Calculated properties

anti-ReO3-type Na$_3$N by r2SCAN+rVV10 -> R(450 nm) 39 %, R(550 nm) 17 %, R(633 nm) 19 %, R(650 nm) 20 %
strontium zinc oxide Sr$_3$ZnO (space group Pm$\bar{3}$m) by r2SCAN+rVV10 -> R(450 nm) 33 %, R(550 nm) 34 %, R(633 nm) 33 %, R(650 nm) 33 %